At the DFT-HSE06 level, In_Hf defect near the interface between amorphous HfO2 and the amorphous InGaZn4O7 beneath it (distance to interface 1 = 2.6 Å, in a-HfO2, O coordination number 7) (remark: one site in one model; a metastable level; includes a wider rearrangement of the stack; this method missed its lab check; includes rebonding) shows a vertical defect level above the valence band edge of amorphous InGaZn4O7, charge state 0 to -1 of 3.04 eV, an energy gained by relaxing the defect in charge state -1 from the geometry of charge state 0 of 1.74 eV and a mass-weighted structural difference between the equilibrium geometries in charge states 0 and -1 of 9.4 amu^½ Å.

According to DFT-HSE06, extra O atom at an interstitial site near the amorphous Al2O3/amorphous InGaZn4O7 interface (0.7 Å into the amorphous Al2O3 from interface 1, bonded to 1 Al + 3 Zn at charge +1, bonded to 1 Al + 1 Ga + 1 Zn at charge -2) (remark: one site in one model; a metastable level; not converged with the cell's size; this method missed its lab check; includes rebonding) has a vertical defect level above the valence band edge of amorphous InGaZn4O7, charge state -1 to -2 of 2.62 eV, an energy gained by relaxing the defect in charge state -2 from the geometry of charge state -1 of 1.49 eV, a vertical defect level above the valence band edge of amorphous InGaZn4O7, charge state -2 to -1 of 0.23 eV, an energy gained by relaxing the defect in charge state -1 from the geometry of charge state -2 of 0.91 eV and a mass-weighted structural difference between the equilibrium geometries in charge states -1 and -2 of 9.1 amu^½ Å.